{"compound": "hafnium zirconium oxide (HfZrO₄)", "space_group": "P1̄", "system": "In on the Zr site, an ordered alloy", "method": "DD-RSH-CAM", "remark": "this charge state isn't settled", "r_min(In–O), charge state q = +3 [Å]": 2.07, "In off-site displacement, q = +3 [Å]": 0.27}
{"compound": "ZrSiO₄", "space_group": "I4₁/amd", "system": "In on the Si site", "method": "r²SCAN", "remark": "this charge state isn't settled", "r_min(In–O), charge state q = +3 [Å]": 1.96, "In off-site displacement, q = +3 [Å]": 1.68, "r_min(In–O), charge state q = +2 [Å]": 1.92, "In off-site displacement, q = +2 [Å]": 1.40, "r_min(In–O), charge state q = -1 [Å]": 1.93, "In off-site displacement, q = -1 [Å]": 0.02}